PBEsol gives Si₃Ge₃N₈ (Cc) (shear strain of +5.4% between the [001] and [010] directions) an energy relative to the unstrained cell of 11.03 meV/atom and a shear stress of 5.706 GPa.

PBE+D3(BJ) predicts that Ga₇InTe₃Se₅ (P3m1) has an energy of formation of -0.4 eV per atom.

SevenNet-l3i5 (machine-learned potential) predicts that Ga2AlAsSb2 (P3m1) (+1.5% biaxial strain in the (0001) plane) has an energy relative to the unstrained cell of 2.944 meV/atom and a mean in-plane stress, positive in tension of 1.103 GPa.

PBEsol predicts that Ga₃As₂Sb (Imm2) (remark: doubtful) has a density of 5.425 g/cm³.

PBEsol predicts that Al₃P₂As (P3m1) (shear strain of +4.5% between the [1-100] and [11-20] directions) has a calculated band gap of 0.9 eV.

LDA gives NiFBr (R3m) a net moment of 0.7 μB per atom.

r²SCAN predicts that PtSe (Fm-3m) has a density of states within about 0.2 eV of the Fermi level of 0.486 states/eV per atom, a mean Fermi velocity of 11.54 10⁵ m/s, a shear modulus (Hill average) of 38.47 GPa, a Young's modulus (Hill average) of 106.1 GPa, an elastic constant C11 of 276.7 GPa and an elastic constant C12 of 81.35 GPa.

GFN1-xTB (tight binding) gives Mo₃WS₆Se₂ (Pmm2) (remark: doubtful: it relaxed to a cell whose proportions differ from the given one's by over 8%) a lowest optical phonon at the zone centre (negative if imaginary) of 20.53 cm⁻¹.